{"formula": "F-43m GaAs containing 6.9×10²⁰ cm⁻³ of Ca_Ga defects (3.12% of Ga sites)", "case": "non-SOC calculation, ordered array of neutral impurities, host at its undoped r2SCAN lattice constants", "xc": "LAK on r2SCAN geometries", "remark": "not checked against measurements; the mass is rough, as the band is strongly mixed", "band velocity relative to the undoped band's (corrected for the array's band folding, at the Fermi surface)": 0.72}
{"formula": "F-43m phase of BAs with Se-for-As substitution at 3.12% of the As positions (doping level 1.1×10²¹ cm⁻³)", "case": "non-SOC calculation, ordered array of neutral impurities, host at its undoped r2SCAN lattice constants", "xc": "LAK on r2SCAN geometries", "remark": "not checked against measurements", "band velocity relative to the undoped band's (corrected for the array's band folding, at the Fermi surface)": 0.94, "spectral weight kept by the unfolded band (at the Fermi surface) [%]": 83, "share of the band on Se (at the Fermi surface) [%]": 7.9, "share of the band on the replaced atom before doping (at the Fermi surface) [%]": 1.8}